With optB86b-vdW on r2SCAN geometries, we obtain for Re migration by the vacancy mechanism in Pd2Si (P-62m) (on Pd's site, paired with a vacancy of Pd) (remark: not checked against measurements) a vacancy–solute binding energy, positive for attraction of 0.32 eV.
Calculations on a vacancy–fluorine defect pair (V_O–F_O) in θ-Al2O3 (charge 0, spin 1/2, on the O site with 3 Al at a mean 1.83 Å and the O site with 3 Al at a mean 1.79 Å, about C1 symmetry, nucleus: O with 3 Al at 1.75 to 1.89 Å, 3.09 Å from the atom with the most spin) with HSE06 hybrid DFT yield a ¹⁷O principal hyperfine coupling constant (smallest in magnitude) of -32.8 MHz, an intermediate-magnitude principal value of the ¹⁷O hyperfine tensor of -32.8 MHz, a principal component of A(¹⁷O) with the largest absolute value of -47.0 MHz and a core-polarization contribution to the ¹⁷O isotropic hyperfine coupling constant of 3.15 MHz.
With DFT (PBEsol), we obtain for an individual Ag adatom on top of the second pseudomorphic Ag layer on Ru(0001) (remark: not checked against measurements; the adatom is metastable, as it's lower once it enters or rearranges the surface; it may sink or react before it hops; the added element's arrangement is assumed) a hopping barrier along the easiest diffusion direction of 0.010 eV.
With ωB97M-V/C-PCM//B3LYP-D4, we obtain for the aqueous cleavage of the Ge-O bond of Ge(OH)3-OGe(OH)3 (a cluster model of GeO2) by H3PO4 (4 further explicit waters, etchant at 1 mol/L, associative path) (remark: this method missed its lab check) an effective activation Gibbs energy at 25 °C (maximum rise above the lowest preceding minimum, reactants included) of 42.0 kJ mol⁻¹ and a lg(k/s⁻¹) per bond from Eyring theory at 25 °C and c(etchant) = 1 mol/L of 5.4.
With r2SCAN with semicore states, we obtain for an O atom (bonded to 1 Ga and 3 Zn at 1.90 to 2.09 Å) in amorphous In-Ga-Zn oxide (In:Ga:Zn = 1:3:6) (defect-free, quenched sample 5) (remark: such values missed their lab check; a learned potential made the glass; the sign means little, as η is near 1) a ¹⁷O C_Q of 2.60 MHz.
Calculations on the aqueous cleavage of the Zr-N bond of ZrF3-NHZr(OH)3 (a cluster model of the oxidised surface of a nitride of Zr) by water (3 further explicit waters, in pure water, hydrolysis) with ωB97M-V/C-PCM//B3LYP-D4 (remark: this method missed its lab check; the change with temperature is unreliable; the metal has fewer neighbors than in many solids, so may react far more easily than its film; the metal may hold too few waters; ωB97M-V's barriers on metals are below measured ones; forms with a further bridge, which can be much lower, were left out) yield a base-10 logarithm of the per-bond Eyring rate (s⁻¹) in neat water at 80 °C of 3.1 and a base-10 logarithm of the per-bond Eyring rate (s⁻¹) in neat water at 160 °C of 5.0.
Calculations on the etch step *SbH2 + *SbH → *Sb + SbH3(g) (SbH3 forming from SbH2 and a neighbouring SbH; once the site has reacted with 3 HBr) on clean GaSb(110) surface (cell area 1.58 nm²) with rev-vdW-DF2//r2SCAN+rVV10 (remark: not checked against measurements; other bonds change too; the initial surface may have a lower form; the path doesn't form the gaseous product) yield a reverse barrier height measured from the adsorbed product state of 0.31 eV.
With r2SCAN on HSE06 geometries, we obtain for a sulfur–lithium defect pair (S_O–Li_Ga) in β-Ga2O3 (charge -1, spin 1/2, on the Ga site with 4 O at a mean 1.84 Å and the O site with 3 Ga at a mean 1.91 Å, about Cs symmetry, nucleus: O with 2 Ga at 1.79 to 1.84 Å and 1 Li at 1.82 Å, 2.86 Å from the atom with the most spin, mean of 2 alike) (remark: this charge is never the stable one; in a test radical the isotropic part was over 25% off the all-electron value) an a_iso(¹⁷O) of -23.4 MHz and a ¹⁷O dipolar hyperfine coupling T (A∥ = a_iso + 2T) of -13.1 MHz.
With DFT-LDA, we obtain for t-phase Hf0.75Zr0.25O2 (P42/nmc) with 12.5% Sc (cation-site basis) and 3.12% compensating O vacancies (O-site basis) (no applied stress, one SQS realization with cell contents Hf21Zr7Sc4O62) (remark: not checked against measurements) a min(a_pc, b_pc, c_pc) of 5.005 angstrom, an intermediate pseudocubic lattice parameter of 5.006 angstrom and a length of the longest pseudocubic cell edge of 5.053 angstrom.
With HSE06 hybrid DFT, we obtain for Al on B's site next to N on B's site in h-BN (P63/mmc) (at the measured lattice, charge +1, spin 1/2, about C1 symmetry, nucleus: B with 3 N at 1.43 to 1.48 Å, 2.47 Å from the atom with the most spin) a ¹¹B quadrupolar coupling constant C_Q of 3.45 MHz, a η_Q of 0.39, a site spin magnetisation (Voronoi-cell integration) of 0.009 electrons, a spin-up minus spin-down s occupation in the atom's PAW sphere of -0.001 electrons and a p-projected spin magnetization within the atom's PAW sphere of 0.001 electrons.
Calculations on the aqueous reaction NH2OH + H16OSi10 (SMILES O[Si]12[SiH2][SiH]3[SiH2][SiH]([SiH2][SiH]([SiH2]3)[SiH2]1)[SiH2]2) → H19NO2Si10 (SMILES NO[Si]1(O)[SiH2][SiH]2[SiH2][SiH]([SiH3])[SiH2][SiH]([SiH2]2)[SiH2]1) (undissociated species, c = 1 mol/L, pure H2O as implicit solvent only) with LC-ωPBE-D3(BJ)/SMD//B3LYP-D4 (remark: checked against only a few measurements) yield a Gibbs free energy change for the reaction at 25 °C of -34.2 kJ mol⁻¹.
Calculations on a Cl atom (bonded to Mo; Cl-Mo 2.29 Å) of intact adsorbed MoCl5 on Ir(111) with a quarter monolayer of O adsorbed at fcc hollows in a (2×2) pattern (0.98 nm⁻² coverage) with RPBE ΔSCF on r2SCAN+rVV10 geometries (remark: not checked against measurements; may be in another magnetic state; at best metastable, as a reacted form is lower; a bond of the surface opens) yield a Cl 2p3/2 binding energy shift relative to Cl bonded to H in gas-phase HCl (work function of the adsorbate-free surface added) of -4.59 eV.
Calculations on an O atom (bonded to 1 Ga and 3 Zn at 1.87 to 2.15 Å) in amorphous GaZnO_x (Ga/Zn = 1/5) (pristine structure from quench run 5) with r2SCAN with semicore states (remark: such values missed their lab check; a learned potential made the glass) yield a ¹⁷O C_Q of 3.03 MHz.
With LAK on r2SCAN geometries, we obtain for an In atom (bonded to 5 O and 1 H; to 6 O without the defect; 2.00 Å from the defect) at an O vacancy holding one H (charge +1; as H on metal; the missing O was bonded to 1 In and 3 Zn; nearest metals Zn at 2.0 Å, In at 2.2 Å, Zn at 2.3 Å, In at 3.0 Å and Zn at 3.1 Å) in amorphous InZnO_x (In/Zn = 1/1) (remark: such values missed their lab check, which had only other elements; a learned potential made the glass; includes a lasting rearrangement of the glass) a ¹¹⁵In NMR quadrupolar coupling parameter C_Q of -131 MHz.
With HSE06 hybrid DFT, we obtain for a vacancy–manganese defect pair (V_N–Mn_Ga) in GaN (charge +2, spin 3/2, about Cs symmetry, nucleus: Ga with 4 N at 1.94 to 1.98 Å, 3.27 Å from the atom with the most spin) (remark: may be spin-contaminated; the isotropic part lacks core polarization) an A_iso(⁶⁹Ga) of 22.3 MHz and a dipolar hyperfine coupling T(⁶⁹Ga) (A∥ = A_iso + 2T) of 1.29 MHz.
With RPBE//r2SCAN+rVV10, we obtain for the reaction Hf(NMe2)4 → Hf(NMe2)3* + NMe2* (dissociative adsorption) on clean rutile SnO2(110) (1.29 nm² supercell) (remark: not checked against measurements; other bonds change too; sensitive to the slab's thickness) an E(product) − E(separated reactants) of -2.75 eV.
Calculations on the etch step CF4(g) → CF3 (on 1 Mg and 1 O) + F (on 1 Mg), with the surface's Mg-O parted (CF4 breaking its C-F bond) on clean MgO(100) surface (cell area 1.41 nm²) with HSE06-D3(BJ)//r2SCAN+rVV10 yield a calculated E_gap (thin slab, incl. surface states, before reaction) of 4.87 eV, an E_HOMO − E_vac of the slab before reaction of -6.11 eV, a vacuum-aligned LUMO level of the starting slab of -1.24 eV, a calculated energy gap E_g of the thin slab with its surface states at the transition state of 4.64 eV and a calculated energy gap E_g of the thin slab with its surface states after reaction, before product desorption of 4.92 eV.
Calculations on interstitial H (charge 0; as H on metal; nearest metals Zn at 1.7 Å, Zn at 2.0 Å, Zn at 3.0 Å, Zn at 3.2 Å and In at 3.3 Å) in amorphous In-Ga-Zn-O (In:Ga:Zn = 1:1:4) with HSE06 hybrid DFT (remark: not checked against measurements; a learned potential made the glass; the structure isn't a minimum in HSE06) yield an E(q) − ½[E(q−1) + E(q+1)], positive when this form is never stable, hydride only at -1 of 2.10 eV.
Calculations on Hf on La's site next to Sr on La's site in hexagonal La2O3 (P-3m1) (charge +1, spin 1/2, about C1 symmetry, nucleus: Hf with 5 O at 2.01 to 2.12 Å, part of the defect, 3.1 Å from the atom with the most spin) with r2SCAN on HSE06 geometries (remark: a lower, rearranged state exists; the isotropic part lacks core polarization) yield an isotropic hyperfine coupling constant of ¹⁷⁷Hf of -11.9 MHz and an axial part (A∥ − A_iso)/2 of the ¹⁷⁷Hf hyperfine tensor of -0.31 MHz.
Calculations on the reaction Al(N(CH3)2)(EtCp)* → Al(EtCp)* + N(CH3)2* on Al/Ir-terminated IrAl(110) with harmonic transition-state theory on r2SCAN+rVV10//rev-vdW-DF2 (remark: the same calculation in rev-vdW-DF2 missed its lab check on barriers; an adsorbate's ring lies on the surface, and has nearly left its metal; the barrier may be far too high, as the path may not begin at the reactant's lowest pose) yield a decadic logarithm of the forward rate coefficient in s⁻¹ at 200 °C of -0.7, a decadic logarithm of the forward rate coefficient in s⁻¹ at 300 °C of 1.7 and a decadic logarithm of the forward rate coefficient in s⁻¹ at 400 °C of 3.4.
With HSE06-D3(BJ)//r2SCAN+rVV10 with a CCSD(T) cluster correction, we obtain for the reaction SnH3* + H* → SnH2* + H2(g) (elimination from an adsorbed fragment; the group's H leaves with the other site's H) at two bonded surface atoms (Si-SnH3 and Si-H) on otherwise H-terminated Si(110) (cell area 1.25 nm²) (remark: not checked against measurements; the path's product lies well above the lowest) an energy of the separated products relative to the initial state of 2.10 eV, a reaction energy to the adsorbed products, before desorption of 2.01 eV and a ΔE_des (gaseous product) of 0.09 eV.
Calculations on the gas-phase ion-pair formation e⁻ + Mg(OH)(acac) → Mg(OH)⁺ + acac⁻ + e⁻ (acac: acetylacetonato) with B2GP-PLYP-D3(BJ)//ωB97X-D3(BJ) (remark: not checked against measurements) yield a thermodynamic threshold energy at 0 K of 9.91 eV.
With optB86b-vdW on r2SCAN geometries, we obtain for a gallium substitutional on tantalum (Ga_Ta) in trigonal NTa2 (P-31m) (chemical potentials bounded by the elemental phases or spontaneous vacancy formation, competing compounds not considered) (remark: not checked against measurements) a dissolution energy of Ga from bulk Ga (Ta-rich) of 2.46 eV and a dissolution energy of Ga from bulk Ga (N-rich) of 0.91 eV.
With r2SCAN-D4/SMD//B3LYP-D4, we obtain for aqueous-phase HF2⁻-induced Zn–O cleavage of Zn(OH)(H2O)2–OZn(OH)(H2O)2 (a cluster representing an oxide of In, Ga, Zn or Sn, such as IGZO or ITO) (3 additional explicit waters, etchant concentration 1 mol L⁻¹, via initial coordination of the entering ligand to the metal, not the lowest route located) (remark: this method missed its lab check; the metal has fewer neighbors than in many solids, so may react far more easily than its film; the metal may hold too few waters; ωB97M-V's barriers on metals are below measured ones; forms with a further bridge, which can be much lower, were left out) an effective activation Gibbs energy at 25 °C (maximum rise above the lowest preceding minimum, reactants included) of 40.4 kJ mol⁻¹.
With G₀W₀@r2SCAN + r2SCAN+rVV10 relaxation energies, we obtain for interstitial nitrogen (N_i) in stibnite S3Sb2 (Pnma) (remark: a lower state may be missing; an unsure finite-size correction; a charge may not be stable; not converged with the cell's size; not checked against measurements) a (5+/4+) charge transition level above the VBM of 0.50 eV.
With G₀W₀@r2SCAN + r2SCAN relaxation energies, we obtain for Re on Al's site in zinc-blende AlAs (F-43m) (remark: spin-orbit coupling matters here, and is left out; less sure for a partly filled d or f shell; a charge may not be stable; not converged with the cell's size; not checked against measurements) a (0/−) charge transition level above the VBM of 2.18 eV.
Calculations on the reaction Al* + 3 F* + 3 CF3COOH(g) → Al vacancy + Al(CF3COO)3(g) + 3 HF(g) at a top Al atom (originally bonded to 5 F) on α-AlF3(01-12), 5c site (1.92 nm² supercell) with rev-vdW-DF2//r2SCAN+rVV10 (remark: r2SCAN+rVV10 missed its lab check on which materials etch) yield an overall reaction energy, normalized per atom removed of 4.88 eV.
With r2SCAN on r2SCAN+rVV10 geometries, we obtain for the reaction Si-O + NH3 → Si-NH2 + H-O of one molecule with one Si-O bond in glassy ZrSiO4 (for one representative 1.64 Å Si–O bond, attacked Si coordinated by 4 O, leaving O by 2 Si, Si–O–Si angle 120°) (remark: barely checked against measurements; a learned potential made the glass; other bonds change too; probably about 0.2 eV too low, to judge by coupled cluster on molecules; the search is unsure in glasses with a metal; the highest of 2 saddles; includes the molecule's move from another atom, where it may react more easily) a reaction barrier measured from the molecule's most stable state beside the bond of 2.59 eV.
Calculations on a boron substitutional on arsenic (B_As) in tetragonal Al2AsSb (P-4m2) (alloy with an ordered atomic arrangement) with DD-RSH-CAM (remark: a further charge may be stable) yield a max. stable charge state q of 0.00 e and a lowest stable charge state of -2 e.
With HSE06 hybrid DFT, we obtain for an iridium substitutional on zirconium (Ir_Zr) in baddeleyite (O2Zr) (charge -2, spin 1/2, about C1 symmetry, nucleus: O with 3 Zr at 2.05 to 2.14 Å, 3.11 Å from the atom with the most spin) (remark: this charge is never the stable one) a ¹⁷O principal hyperfine coupling constant (smallest in magnitude) of -1.98 MHz, an intermediate-magnitude principal value of the ¹⁷O hyperfine tensor of -2.03 MHz, a principal component of A(¹⁷O) with the largest absolute value of -4.61 MHz and a core-polarization contribution to the ¹⁷O isotropic hyperfine coupling constant of 0.43 MHz.
Calculations on an In atom (neighbours O at 2.06, 2.13, 2.20 and 2.21 Å; H at 1.77 Å; nearest metal Zn at 3.24 Å; 1.77 Å from the defect) at an O vacancy holding two H (charge +2; as one H on metal and a hydroxyl; the missing O was bonded to 4 In; nearest metals In at 2.1 Å, In at 2.3 Å, In at 2.3 Å, In at 2.7 Å and Zn at 3.7 Å) in amorphous InZnO_x (In/Zn = 2/1) with LAK ΔSCF on r2SCAN geometries (remark: not checked against measurements; a learned potential made the glass; without the cell's charged background, about 0.2 eV higher per unit of positive charge) yield an In 3d core-level binding energy shift relative to the In average in the defect-free film of 0.16 eV.
With HSE06 hybrid DFT, we obtain for Fe on Ga's site with added H near the interface of Si3N4 on the polar faces of GaN (3.2 Å into the GaN from interface 1, the Ga face, (0001), of GaN against Si3N4) (remark: one site in one model; its depth differs with its charge; not checked against measurements) a thermodynamic charge-state transition energy (+1/0) from the valence band top of GaN of 1.18 eV.